DFT results

gallium mononitride, substitutional Mn impurity at the Ga site complexed with a substitutional Al impurity at the Ga site, charge +1, spin 3/2, about C1 symmetry, nucleus: Ga with 4 N at 1.93 to 2.00 Å, 3.22 Å from the atom with the most spin
functional: DD-PBE0 on HSE06 geometries
remark: the isotropic part lacks core polarization
isotropic hyperfine parameter a(⁶⁹Ga): 27.9 MHz
Ga-69 dipolar hyperfine constant A<sub>dip</sub> (A∥ = A<sub>iso</sub> + 2A_dip): 1.76 MHz

monoclinic gallium sesquioxide, substitutional Re impurity at the Ga site, charge +3, spin 1/2, on the Ga site with 6 O at a mean 2.00 Å, about Cs symmetry, nucleus: Ga with 4 O at 1.81 to 1.94 Å, 3.53 Å from the atom with the most spin, mean of 2 alike
functional: HSE06
remark: the isotropic part lacks core polarization
isotropic hyperfine parameter a(⁶⁹Ga): 9.34 MHz
Ga-69 dipolar hyperfine constant A<sub>dip</sub> (A∥ = A<sub>iso</sub> + 2A_dip): 0.98 MHz